Within DFT (r2SCAN), ordered TlCl0.6Br0.4(010) (space group C2/m) (6.6 Å slab) is found to have a VBM depth below vacuum of 5.77 eV.

Within hybrid DFT (HSE06), Si substituting for As in Cs2Sr2PAs (space group P4mm) (12.5% Si) is found to have a lattice parameter along the a axis of 5.451 angstrom, a unit-cell parameter c of 8.191 angstrom, a ⟨dNN⟩ (dopant site, 4-fold coordination) of 3.202 angstrom and a relative change in volume per atom of 0.477 %.

V5Mn6Si (space group Cmmm) was studied in DFT-PBEsol, where its lowest zone-center optical phonon frequency (negative if imaginary) equals 176.3 cm-1.

Within DFT-PBEsol, the point defect V_Te (q = 0) in a sheet of NbMo2Se4Te2 (27 atoms/cell) (remark: doubtful) is found to have an E_vac − EF of 5.17 eV.

Ti6WIr5(010) (space group Cmmm) (12.9 Å slab) was studied in r²SCAN+D3(BJ)-ATM+SOC, where its density of electronic states g(E) within roughly 0.2 eV on either side of the Fermi level equals 0.564 states/eV per atom.

V2Al3 (space group C2/m) was studied in hybrid DFT (HSE06), where its ΔHf equals -0.32 eV/atom.

The point defect Zn_Mg in MgZrPtPd (space group F-43m) (1 out of 8) was studied in DFT-PBEsol, where its energy of substitution equals 0.35 eV.

La2Mn2O3Se2(100) (space group I4/mmm) (4.0 Å slab) was studied in WC (remark: not the ground state), where its VBM depth below vacuum equals 4.16 eV.

Within rev-vdW-DF2, In2STe2(100) (space group Imm2) (4.4 Å slab) (remark: doubtful: it includes the strain energy of another functional's geometry) is found to have a surface energy σ of 0.35 J/m2.

Y6PdCu5 (space group Cmmm) was studied in hybrid DFT (HSE06) (remark: doubtful: it includes the strain energy of another functional's geometry), where its ΔHf equals -0.38 eV/atom.

A (110) film of CdZnS2 (about 10 Å thick ({21-30} on the underlying hexagonal axes), with O for the outermost S) was studied in DFT-PBEsol, where its mean nearest-neighbor separation equals 2.249 angstrom, its distance between the outermost atomic planes equals 9.582 angstrom and its first-neighbor distance from a substitutional site to the film's host atoms equals 1.857 angstrom.

Co4Ni2Pt3Cu (space group Cm) was studied in PET-OMat-S (machine-learned potential), where its G_Hill equals 77.89 GPa, its Hill-averaged Young's modulus equals 206.3 GPa, its Γ-point frequency of the computational cell's topmost phonon branch equals 267.2 cm-1, its mixing enthalpy with respect to Cm Co4Ni5Cu and Cm Co4Pt5Cu equals -31.15 meV per atom, its Hill-averaged Poisson ratio equals 0.324 and its vL (polycrystal) equals 4.754 km/s.

Within hybrid DFT (HSE06), Pb substituting for Cu in Cu2CrGaO4 (space group C2/m) (1 in 8) (remark: doubtful: it includes the strain energy of another functional's geometry) is found to have an energy of substitution of 1.98 eV.

Within MVS, Au3Ag4Sn2 (space group C2/m) is found to have a density of electronic states g(E) within roughly 0.2 eV on either side of the Fermi level of 0.305 states/eV per atom.

Within DFT-PBEsol, CaCu2Al2(100) (space group P4/nmm) (8.3 Å slab) (remark: doubtful) is found to have a density of electronic states g(E) within roughly 0.2 eV on either side of the Fermi level of 0.544 states/eV per atom.

Na2Li2ZrS2O2 (space group C2/m) was studied in MACE-MPA-0+D3(BJ) (machine-learned potential), where its Debye temperature from elastic constants equals 437.0 K.

HfTi3S2Se4Te2 (space group Cm) was studied in r²SCAN+D3(BJ), where its calculated bandgap equals 0.00 eV.

The point defect Pb_As (4-fold site) in La2Rh4NiAs3 (space group C222) (1 out of 9) was studied in AM05 (remark: doubtful: it includes the strain energy of another functional's geometry), where its energy of substitution equals 2.18 eV.

Within DFT-PBEsol, the point defect Pd_Zr in zirconium monosulfide (ZrS) (space group P4/nmm) (1 out of 16) is found to have a density of electronic states g(E) within roughly 0.4 eV on either side of the Fermi level of 0.539 states/eV per atom.

Within r²SCAN+SOC, the point defect Se_N (site 4 of 4) in ordered Hf0.125Zr0.875N (space group C2/m) (1 out of 24) is found to have a density of electronic states g(E) within roughly 0.4 eV on either side of the Fermi level of 0.331 states/eV per atom.

Within DD-PBE0, a neutral Te interstitial in BaSn2Te3 (space group Pmc21) (24-atom cell) is found to have a calculated largest energy gap near the Fermi level of 0.751 eV and a calculated E_LUMO − E_HOMO of 0.751 eV.

The (100) surface of Pt4Pd3 (space group Immm) (6.9 Å film) was studied in EAM (force field), where its surface energy σ equals 2.24 J/m2.

Within hybrid DFT (HSE06), a neutral C interstitial in HfZr3P4 (space group Pm-3m) (32-atom cell) is found to have a density of electronic states g(E) within roughly 0.4 eV on either side of the Fermi level of 0.352 states/eV per atom.

The point defect Sn_In (7-fold site) in Sr3Au2In7 (space group C2/m) (1 out of 21) was studied in DFT (r2SCAN), where its density of electronic states g(E) within roughly 0.4 eV on either side of the Fermi level equals 0.387 states/eV per atom.